Simulation summary

formula  symmetry  system  method  result
monoclinic Mo₂SSeTe₂  No. 8  two-dimensional (2D) nanosheet, 3-layer  r2SCAN+D3(BJ)  average electron effective mass 0.65 m_0
tetragonal NiCrSrP<sub>2</sub>  I-4m2  -  MACE-MPA-0 (machine-learned potential)  atomic volume 17.8 Å^3/atom
hexagonal Zr<sub>5</sub>Ge<sub>3</sub>N  P6<sub>3</sub>/mcm  -  HISS  N(E) within ~0.4 eV of E<sub>F</sub> 0.334 states/eV per atom
rhombohedral Ag<sub>2</sub>CaLi<sub>2</sub>P<sub>2</sub>(10-11) surface  R-3m  t<sub>film</sub> = 7.3 Å  r2SCAN meta-GGA  valence band maximum below the vacuum level 3.46 eV